Calculations on rock-salt GeC (Fm-3m, cubic) with PBEsol yield a density of states within about 0.2 eV of the Fermi level of 0.423 states/eV per atom, a mean Fermi velocity of 6.991 10⁵ m/s and an energy relative to the R3m structure of 786.9 meV/atom.